Calculated properties

rigid-ion Morse (force field) gives orthorhombic Ti2Mg2SrO7 (Imm2, No. 44) (remark: doubtful) a lowest optical phonon at the zone centre (negative if imaginary) of 132.5 cm⁻¹. DFT (PBEsol) predicts that tetragonal ordered Cd0.25Hg0.5Zn0.25Te (I-4, No. 82) has a lowest optical phonon at the zone centre (negative if imaginary) of 25.69 cm⁻¹.